{"formula": "ordered Hf0.5Zr0.5O2", "sg": "Pc", "case": "platinum-for-hafnium substitution, spin-polarized, total moment 0 μB at charge state 0 and 1 μB at charge state -1", "xc": "DD-r²SCAN", "remark": "from an extrapolated curve; such barriers missed their lab check, and real ones can be far lower", "classical e⁻ capture barrier (CCD curve crossing, q_initial = 0) [eV]": 0.32}
{"formula": "an isolated pair of neutral He and Na atoms", "case": "lowest electronic state found, relative to the separate atoms", "xc": "scalar-relativistic ωB97M-V", "remark": "not checked against measurements", "interatomic potential energy U(r) at r = 1.2 Å [eV]": 4.402, "interatomic potential energy U(r) at r = 1.3 Å [eV]": 2.915, "interatomic potential energy U(r) at r = 1.4 Å [eV]": 1.966, "interatomic potential energy U(r) at r = 1.5 Å [eV]": 1.359, "interatomic potential energy U(r) at r = 1.6 Å [eV]": 0.969, "interatomic potential energy U(r) at r = 1.8 Å [eV]": 0.550}
{"formula": "amorphous InGaZnO_x (In/Ga/Zn molar ratio 2/2/1)", "case": "O atom (bonded to 2 In, 1 Ga and 1 Zn; 2.36 Å from the defect) at interstitial H (charge +1; as a hydroxyl; nearest metals Zn at 2.3 Å, In at 2.5 Å, Zn at 2.6 Å, In at 2.6 Å and In at 2.8 Å)", "xc": "r2SCAN meta-GGA", "remark": "such values missed their lab check; a learned potential made the glass", "C_Q (e²qQ/h) of ¹⁷O [MHz]": 1.42, "asymmetry parameter of the nuclear quadrupole interaction": 0.49}
{"formula": "pristine monoclinic HfO2(-111)", "case": "surface O atom (bonded to 2 Hf, and to Si of the adsorbate; 0.1 Å above the adsorbate-free surface's top heavy atom) beside the adsorbed product of the step SiMe3(NMe2) → SiMe3* + NMe2*, coverage 0.76 × 10¹⁴ cm⁻²", "xc": "r²SCAN on r²SCAN+rVV10 geometries", "remark": "the product may have lower forms", "net Bader charge of the oxygen atom in the ground state [e]": -1.50, "final-state Bader charge of O, including the core-hole charge [e]": -0.89}
{"formula": "P21/c HfO2 co-doped with 3.12% Sc on the cation sublattice and 1.56% H on the anion sublattice", "case": "zero external stress, random alloy modelled by one Hf31ScO63H SQS", "xc": "HSE06 hybrid DFT", "remark": "not checked against measurements", "minimum pseudocubic lattice parameter [angstrom]": 5.128, "bpc (apc ≤ bpc ≤ cpc) [angstrom]": 5.170, "longest pseudocubic axis [angstrom]": 5.299}
{"formula": "amorphous InGaZnO4 with a low mass density of 4.75 g cm⁻³", "case": "In atom (bonded to 4 O at 2.01 to 2.12 Å), quenched sample no. 6, free of defects", "xc": "HSE06 on r²SCAN geometries", "remark": "such values missed their lab check, which had only other elements; a learned potential made the glass; the sign means little, as η is near 1", "nuclear quadrupole interaction constant C_Q(¹¹⁵In) [MHz]": 308}
{"formula": "process e⁻ + RhH(OAc)2 → RhH(OAc) + OAc⁻ (dissociative attachment, gas phase)", "xc": "B2GP-PLYP-D3(BJ)//ωB97X-D3(BJ)", "remark": "not checked against measurements", "thermodynamic energy threshold E_thr at 0 K [eV]": 0.98}
{"formula": "uncovered (111) face of copper", "case": "Cl atom (bonded to Ta) of intact adsorbed TaCl5, coverage 1.14 × 10¹⁴ cm⁻²", "xc": "r²SCAN ΔSCF on r²SCAN+rVV10 geometries", "remark": "its lab check passed, but had no case like this; a charge-transfer final state, so the main line may lie higher", "Cl 2p3/2 core-level binding energy (CLBE, Fermi-level reference, aligned to one measured peak) [eV]": 197.99}